Computed values

compound, system, theory, remark, result
2×1-reconstructed Si(100) slab with both atoms of every dimer singly F-terminated, "Si atom (in H8NSi3; bonded to 2 H and N, and to F of the surface) of reacted trisilylamine (split into FH8NSi3 (with F from the slab, with no bond to the surface) and H (on Si)), coverage 0.85 per nm²", r²SCAN+rVV10, other products may be lower, d(Si–H) 1.47 Å; d(Si–N) 1.71 Å; bond length between adsorbate Si and surface F 1.62 Å; height above the topmost non-hydrogen atom of the adsorbate-free surface 1.5 Å
bare Al(111), "Si atom (in SiH2; bonded to 2 H, and to 2 Al of the surface) of the adsorbed product of the step SiH3* → SiH2* + H* (earlier: SiH4 dissociates at its bond to H), coverage 0.91 per nm²", r²SCAN+rVV10, the product may have lower forms, d(Si–H) 1.50 Å; smallest r(Si–Al) to a substrate atom 2.46 Å; d_max(Si–Al_surf) 2.47 Å; height above the topmost non-hydrogen atom of the adsorbate-free surface 2.1 Å
"Si0.5Ge0.5(100)-(2×1), with one H on each dimer atom", "surface Si atom (bonded to H, Si and Ge, and to C of the adsorbate; 0.1 Å above the adsorbate-free surface's top heavy atom) beside reacted C2H2 (inserted into a surface Ge-Si bond), coverage 0.82 per nm²", r²SCAN+rVV10, one random arrangement of the alloy; other products may be lower, d(Si–H) 1.49 Å; bond distance R(Si–Si) 2.36 Å; d(Si–Ge) 2.40 Å; bond length between surface Si and adsorbate C 1.87 Å
Ta(110) (clean surface), "Si atom (in H3NSi3; bonded to H and N, and to 2 Ta of the surface) of reacted trisilylamine (split into H3NSi3 (on Ta) and 6 × H (on Ta)), coverage 0.81 per nm²", r²SCAN+rVV10, other products may be lower, d(Si–H) 1.49 Å; d(Si–N) 1.79 Å; smallest r(Si–Ta) to a substrate atom 2.52 Å; d_max(Si–Ta_surf) 2.93 Å; height above the topmost non-hydrogen atom of the adsorbate-free surface 2.0 Å
bare Rh(111), "Si atom (bonded to H and 3 Cl) of intact adsorbed SiHCl3, coverage 1.01 per nm²", r²SCAN+rVV10, "at best metastable, as a reacted form is lower", d(Si–H) 1.47 Å; d(Si–Cl) 2.04 Å; height above the topmost non-hydrogen atom of the adsorbate-free surface 3.5 Å